[r2SCAN+rVV10] CN3Y8 [R-3m]: surface energy of the lowest termination of the easiest face = 1.09 J/m², work function of the lowest termination of the easiest face = 3.91 eV
[DFT (r2SCAN)] CuOY3 [Cmcm]: surface energy of the lowest termination of the easiest face = 1.00 J/m², work function of the lowest termination of the easiest face = 3.12 eV
[DFT (r2SCAN)] InRhSb [F-43m]: surface energy of the lowest termination of the easiest face = 0.71 J/m², work function of the lowest termination of the easiest face = 4.35 eV
[DFT (r2SCAN)] Nb5O17Sr5 [Pnnm]: surface energy of the lowest termination of the easiest face = 0.48 J/m², work function of the lowest termination of the easiest face = 3.55 eV
[DFT (r2SCAN)] Sc2ZrN3 [C2/m]: surface energy of the lowest termination of the easiest face = 1.47 J/m², work function of the lowest termination of the easiest face = 2.09 eV
[DFT (r2SCAN)] MoTaTi [C2/m]: surface energy of the lowest termination of the easiest face = 2.22 J/m², work function of the lowest termination of the easiest face = 4.44 eV
[DFT (r2SCAN)] Cu15Si4 [I-43d]: surface energy of the lowest termination of the easiest face = 1.49 J/m², work function of the lowest termination of the easiest face = 4.78 eV
[DFT (r2SCAN)] GdInMg [P-62m]: surface energy of the lowest termination of the easiest face = 1.06 J/m²
[DFT (r2SCAN)] Hf5BN4 [I4/m]: surface energy of the lowest termination of the easiest face = 1.72 J/m²
[DFT (r2SCAN)] Sc2RuIn [P4/mmm]: surface energy of the lowest termination of the easiest face = 1.12 J/m²
[DFT (r2SCAN)] D022 tantalum trialuminide: surface energy of the lowest termination of the easiest face = 1.72 J/m², work function of the lowest termination of the easiest face = 4.26 eV
[DFT (r2SCAN)] ScZr3 [P63/mmc]: surface energy of the lowest termination of the easiest face = 1.40 J/m², work function of the lowest termination of the easiest face = 3.86 eV
[DFT (r2SCAN)] HfTi5N6 [C2/m]: surface energy of the lowest termination of the easiest face = 1.50 J/m², work function of the lowest termination of the easiest face = 2.59 eV
[r2SCAN+rVV10] Mg2OsY2 [I4/mmm]: surface energy of the lowest termination of the easiest face = 0.84 J/m², work function of the lowest termination of the easiest face = 3.28 eV
[DFT (r2SCAN)] AlLa [Cmcm]: surface energy of the lowest termination of the easiest face = 0.86 J/m², work function of the lowest termination of the easiest face = 2.89 eV
[DFT (r2SCAN)] HfN3Ti2 [Immm]: surface energy of the lowest termination of the easiest face = 1.54 J/m², work function of the lowest termination of the easiest face = 2.43 eV
[r2SCAN+rVV10] PtSbTe [Pbca]: surface energy of the lowest termination of the easiest face = 0.37 J/m², work function of the lowest termination of the easiest face = 4.65 eV
[r2SCAN+rVV10] Bi4SbS7 [Cm]: surface energy of the lowest termination of the easiest face = 0.39 J/m², work function of the lowest termination of the easiest face = 4.07 eV
[DFT (r2SCAN)] Mn3Fe2Ge3 [P63/mcm]: surface energy of the lowest termination of the easiest face = 0.98 J/m², work function of the lowest termination of the easiest face = 4.52 eV
[DFT (r2SCAN)] C2NZr6 [P42/mnm]: surface energy of the lowest termination of the easiest face = 1.79 J/m², work function of the lowest termination of the easiest face = 3.48 eV
[r2SCAN+rVV10] InMo3Te3 [P63/m]: surface energy of the lowest termination of the easiest face = 0.18 J/m²
[DFT (r2SCAN)] TiMoC2 [R-3m]: surface energy of the lowest termination of the easiest face = 1.43 J/m², work function of the lowest termination of the easiest face = 3.88 eV
[DFT (r2SCAN)] ordered Hf0.125Ti0.875N [Fm-3m]: surface energy of the lowest termination of the easiest face = 1.40 J/m², work function of the lowest termination of the easiest face = 2.50 eV
[DFT (r2SCAN)] β-Al9Mn3Si: surface energy of the lowest termination of the easiest face = 1.36 J/m²